Computed values

| crystal | symmetry | case | functional | remark | result |
|---|---|---|---|---|---|
| interstitial F in amorphous Ga-Zn oxide (Ga:Zn = 1:2) | - | at a site where it rests at charge -1 as a fluoride ion, with F bonded to Zn at 2.00 Å, Zn at 2.15 Å, Zn at 2.24 Å, Fermi level at the conduction band minimum, against ½F2 | HISS | a learned potential made the glass; not checked against measurements; one site in one model | formation energy (charge -1) -4.57 eV |
| gaseous V(NCO)4 | - | name: tetrakis(isocyanato)vanadium | ωB97X-D3(BJ) | - | V-N distance (center to ligand) 1.823 Å; smallest N-V-N angle 106 degrees; largest N-V-N angle 111 degrees |
| unsaturated bond on a Si atom bonded to three O atoms, close to the interface of SiO2 on Si0.75Ge0.25(110) strained to match Si | - | 4.3 Å into the amorphous SiO2 from interface 2, total charge 0, reaction: Si-F + H2O → Si-OH + HF | r2SCAN+rVV10 | one path at one site in one model; not checked against measurements | forward barrier 1.29 eV; reverse barrier 0.75 eV; reaction energy (final less initial state) 0.54 eV |
| amorphous In-Ga oxide (In:Ga = 3:1) | - | O atom (bonded to 3 In; 3.21 Å from the defect) at interstitial H (charge -1; as H on metal; nearest metals Ga at 1.6 Å, Ga at 2.9 Å, In at 2.9 Å, In at 3.0 Å and Ga at 3.2 Å) | r2SCAN meta-GGA | not checked against measurements; a learned potential made the glass; usually not the lowest form at this charge; without the cell's charged background, about 0.2 eV higher per unit of positive charge; with the core hole its sign may differ | initial-state O 1s binding-energy shift (relative to its element's mean in the defect-free film) -0.44 eV; initial-state O 1s binding-energy shift (relative to the same atom without the defect) 0.00 eV |
| α-cristobalite SiO2(101) surface with 4.9 single silanol groups per nm² | - | band of the O-H stretch of OH bonded to Hf and Si (one mode per cell) at the reacting site before the step Hf-O-H* + TiCl4 → Hf-O-TiCl3* + HCl (earlier: HfCl4 binds at O-H and loses Cl as HCl, then H2O replaces the grafted group's Cl with OH, releasing HCl (three times)), simulation cell of 1.6 nm² | rev-vdW-DF2 | - | mean length of the stretching bonds 0.979 Å |
| the reaction Mo(N(CH3)2)4(NH3)* → Mo(N(CH3)2)4(NH2)* + H* on Mo/N-terminated β-Mo2N(001) | - | - | RPBE//rev-vdW-DF2 | the barrier may be far too high, as the path may not begin at the reactant's lowest pose; only an estimate, as no saddle converged | activation barrier from the adsorbed reactant 0.61 eV |
| diffusion of the interstitial B along the Σ11 (113)[1-10] symmetric tilt grain boundary in fluorite CoSi2 | - | - | DFT (PBEsol) | not checked against measurements; a path might leave an antisite behind | migration barrier (along [33-2]) 1.81 eV |
| onefold-coordinated O atom bonded to a single Al near the interface of amorphous Al2O3 on monolayer MoS2 | - | 0.9 Å into the amorphous Al2O3 from interface 2, total charge 0, reaction: O-H → bare O + H on a nearby anion | r2SCAN+rVV10 + harmonic transition-state theory | one path at one site in one model; a route with other bond changes is lower; only H's modes are counted; no tunnelling; not checked against measurements | kinetic isotope effect on the forward rate, hydrogen over deuterium (at 125 °C) 3.6; kinetic isotope effect on the forward rate, hydrogen over deuterium (at 400 °C) 2.4; kinetic isotope effect on the reverse rate, hydrogen over deuterium (at 125 °C) 1.5; kinetic isotope effect on the reverse rate, hydrogen over deuterium (at 400 °C) 1.4 |
| diamond cubic Si | Fd-3m | vacancy of Si next to interstitial Li, charge +1, spin 1, about C3v symmetry, nucleus: Si with 4 Si at 2.36 to 2.37 Å, 3.69 Å from the atom with the most spin, mean of 3 alike | DD-PBE0 on HSE06 geometries | - | net spin on the atom (in its Voronoi cell) 0.035 electrons |
| the aqueous cleavage of the Ge-N bond of GeF3-NHGe(OH)3 (a cluster model of the oxidised surface of a nitride of Ge) by HF2⁻ | - | 3 further explicit waters, etchant at 1 mol/L, associative path | r2SCAN-D4/SMD//B3LYP-D4 | this method missed its lab check | Gibbs energy barrier at 25 °C (largest rise from the reactants or any minimum reached first) 53.7 kJ/mol; log10 of the Eyring rate per bond in s⁻¹ (25 °C, 1 mol/L of etchant) 3.4 |
| hafnium zirconate | P-1, No. 2 | Ga_Hf, alloy with an ordered atomic arrangement | HSE06 hybrid DFT | the host's gap may be too narrow; not checked against measurements | transition level above valence band (+1/-1) 1.15 eV; transition level below conduction band (+1/-1) 4.30 eV |
| wurtzite aluminium nitride | P6_3mc, No. 186 | Pd_Al, charge -1, spin 1, about Cs symmetry, nucleus: N with 4 Al at 1.90 to 1.91 Å, 3.04 Å from the atom with the most spin | HSE06 hybrid DFT | - | isotropic ¹⁴N hyperfine coupling a 4.24 MHz; axial ¹⁴N hyperfine coupling b (A∥ = a + 2b) 0.81 MHz; quadrupole coupling eQVzz/h of ¹⁴N 0.15 MHz; field-gradient asymmetry η 0.74; net spin on the atom (in its Voronoi cell) 0.032 electrons; net s spin on the atom (in its PAW sphere) 0.003 electrons |